DFT results

According to r2SCAN, trigonal InMg2NS4Zn2 [P3m1] has a volume of 18 A^3/atom.

At the r²SCAN+rVV10 level, orthorhombic PtGe (001) covered by face-centered cubic Rh (100) shows a work of separation of 3.79 J/m2, a minimum atom–atom distance between film and substrate of 2.35 Å and a Φ(Rh) − Φ(PtGe) of 0.392 eV.

According to r2SCAN, tetragonal double perovskite GaO6SbSr2 has a volume of 12 A^3/atom.

At the r2SCAN level, tetragonal Er2IrOs [P4/mmm] shows a formation energy of -0.6 eV/atom.

At the r²SCAN+rVV10 level, cubic AlSb (111)B covered by D0a Cu3Al (100) (remark: this method failed a lab check: work of separation) shows a work of separation of 1.51 J/m2.

At the r²SCAN+rVV10 level, cubic BaTe (100) covered by tetragonal WSi2 (001) shows a minimum atom–atom distance between film and substrate of 2.67 Å and an interfacial dipole shift of 1.34 eV.

At the r²SCAN+rVV10 with HSE06 band edges level, the hexagonal C (0001)/tetragonal SnO2 (110) interface, fit 2 (remark: this method failed a lab check: a barrier's change between two metals on one substrate) shows an electron barrier height of -0.155 eV and a hole barrier height of 3.01 eV.

According to r²SCAN+rVV10 with HSE06 band edges, Ia-3 Sc2O3(100) on P42/ncm AuBr(001) has a ΔEv (Sc2O3 relative to AuBr) of -2.29 eV and a ΔEc (Sc2O3 relative to AuBr) of 0.892 eV.

According to HSE06 + spin-orbit coupling, GaAs0.3125Sb0.6875/In0.3125Al0.6875As on In0.25Al0.75As(001) has a ΔEc (In0.3125Al0.6875As relative to GaAs0.3125Sb0.6875) of 0.120 eV, a ΔEv (GaAs0.3125Sb0.6875 relative to In0.3125Al0.6875As) of 1.06 eV, a theoretical bandgap of GaAs0.3125Sb0.6875 of 0.720 eV and a theoretical bandgap of In0.3125Al0.6875As of 1.90 eV.

At the r²SCAN+rVV10 with HSE06 band edges level, P4/nmm BiOCl(001) on P4/nmm BiOI(001) shows a ΔEv (BiOCl relative to BiOI) of -1.02 eV and a ΔEc (BiOCl relative to BiOI) of 0.327 eV.

At the r²SCAN+rVV10 with HSE06 band edges level, the cubic CdTe (110)/tetragonal HgI2 (001) heterointerface shows a ΔEv (CdTe relative to HgI2) of 0.946 eV and a ΔEc (CdTe relative to HgI2) of 0.468 eV.

At the r²SCAN+rVV10 level, Fm-3m Pt(110) on P4mm BaTiO3(110), fit 2 shows a minimum atom–atom distance between film and substrate of 1.99 Å and an interfacial dipole shift of 1.07 eV.

According to HSE06 + spin-orbit coupling, the ZnxCd1−xSe (x = 0.0625)–Zn0.625Cd0.375Se0.5Te0.5 heterointerface, strained to Zn0.125Cd0.875Se (001) has a ΔEc (Zn0.625Cd0.375Se0.5Te0.5 relative to Zn0.0625Cd0.9375Se) of 0.629 eV, a ΔEv (Zn0.0625Cd0.9375Se relative to Zn0.625Cd0.375Se0.5Te0.5) of -0.483 eV, a theoretical bandgap of Zn0.0625Cd0.9375Se of 1.41 eV and a theoretical bandgap of Zn0.625Cd0.375Se0.5Te0.5 of 1.55 eV.

According to r²SCAN+rVV10, rhombohedral LiPb (10-11) covered by cubic TaC (100) has a work of separation of 1.23 J/m2, a minimum atom–atom distance between film and substrate of 2.11 Å and a Φ(TaC) − Φ(LiPb) of 0.799 eV.

At the r2SCAN level, monoclinic FN3Ta2 [P21] shows a theoretical band gap of 1.4 eV.

At the r²SCAN+rVV10 with HSE06 band edges level, the B1 KF (100)/rhombohedral RbNdO2 (0001) heterointerface, fit 2 (remark: 4f levels left out) shows a ΔEv (KF relative to RbNdO2) of -4.88 eV and a ΔEc (KF relative to RbNdO2) of -1.27 eV.

At the r²SCAN+rVV10 with HSE06 band edges level, the face-centered cubic Au (111)/cubic BaF2 (111) interface (remark: this method failed a lab check: a barrier's change between two metals on one substrate) shows an electron barrier height of 4.32 eV and a hole barrier height of 4.51 eV.

According to r²SCAN with HSE06 band edges, NiSi on BeTe(001) (remark: this method failed a lab check: a barrier's change between two contacts on one III–V crystal; this method failed a lab check: a barrier's change between two nitrides or other such compounds on Si or Ge) has an electron barrier height of 1.88 eV and a hole barrier height of 0.528 eV.

At the r²SCAN+rVV10 with HSE06 band edges level, the TaN (10-11) (P-62m)/cubic ZrO2 (110) interface (remark: this method failed a lab check: a barrier's change between two metals on one substrate) shows an electron barrier height of 1.14 eV and a hole barrier height of 3.85 eV.

At the HSE06 + spin-orbit coupling level, the InAs1−xSbx (x = 0.1875)–AlAs1−xSbx (x = 0.625) heterointerface, strained to In0.9375Al0.0625As (001) shows a ΔEc (AlAs0.375Sb0.625 relative to InAs0.8125Sb0.1875) of 1.08 eV, a ΔEv (InAs0.8125Sb0.1875 relative to AlAs0.375Sb0.625) of 0.199 eV, a theoretical bandgap of InAs0.8125Sb0.1875 of 0.112 eV and a theoretical bandgap of AlAs0.375Sb0.625 of 1.39 eV.

According to r²SCAN+rVV10 with HSE06 band edges, the kesterite-type Cu2ZnGeTe4 (100)/tetragonal AlInP2 (100) [zincblende (110)] heterointerface has a ΔEv (Cu2ZnGeTe4 relative to AlInP2) of 1.13 eV and a ΔEc (Cu2ZnGeTe4 relative to AlInP2) of -0.669 eV.

According to r²SCAN+rVV10, trigonal B8C3Sc2Ti5 [P3m1] (partner: Cu(001)) has a Wad on Cu(001) (r²SCAN+rVV10) of 4.63 J/m2.

At the r²SCAN+rVV10 level, Nb(110) on Nb2C(01−11) (anti-CdI2 structure) shows a work of separation of 4.16 J/m2, an adhesion energy Wad (capped at twice the metal's surface energy) of 4.16 J/m2, a contact angle (CA) of 47.4 ° and a film–substrate separation of 2.23 Å.

At the r²SCAN+rVV10 level, hexagonal CdSe (11-20) covered by orthorhombic PbCl2 (001), fit 3 shows a work of separation of 0.274 J/m2, a minimum atom–atom distance between film and substrate of 2.71 Å and an interfacial dipole shift of -0.0346 eV.

At the r2SCAN level, Al alloyed with Co (T = 600 K) shows a Gibbs energy of GB segregation of -0.698 eV, a grain boundary segregation energy for the lowest-energy site of -1.09 eV and a volume increase per atom of solute in solid solution of -11.0 Å³.

At the r²SCAN+rVV10 with HSE06 band edges level, the tetragonal MoO2 (101)/chalcopyrite AgAlTe2 (101) interface (remark: this method failed a lab check: a barrier's change between two metals on one substrate) shows an electron barrier height of 1.44 eV and a hole barrier height of 0.519 eV.

According to r²SCAN+rVV10, I41/a CaZnF4(001) on Pnna GeAsSe(001) has a work of separation of 0.361 J/m2, a minimum atom–atom distance between film and substrate of 3.02 Å and an interfacial dipole shift of 0.622 eV.

At the r²SCAN+rVV10 with HSE06 band edges level, P63/mmc BN(0001) on R-3m Sr2NBr(10-14) shows a ΔEv (BN relative to Sr2NBr) of -3.50 eV and a ΔEc (BN relative to Sr2NBr) of -0.857 eV.

At the r2SCAN level, the Eu/GaP (100) contact shows a specific interfacial energy of -2.84 J/m2.

At the r²SCAN+rVV10 with HSE06 band edges level, the hexagonal GaN (0001)A/wurtz-stannite AgCd2GaS4 (110) heterointerface, fit 2 shows a ΔEv (GaN relative to AgCd2GaS4) of -0.0118 eV and a ΔEc (GaN relative to AgCd2GaS4) of 0.962 eV.

At the r²SCAN+rVV10 level, monolayer PbI2 on TiS2 shows an unrelaxed work of adhesion of 0.198 J/m2, a vertical separation dz at the interface of 3.44 Å, a work function Φ of the contact of 6.01 eV and a VL shift on addition of the two-dimensional layer of -0.199 eV.

According to r²SCAN+rVV10 with HSE06 band edges, Fm-3m BaS(100) on P-4m2 CdZnTe2(100) [zincblende (110)], fit 2 has a ΔEv (BaS relative to CdZnTe2) of -1.27 eV and a ΔEc (BaS relative to CdZnTe2) of 0.264 eV.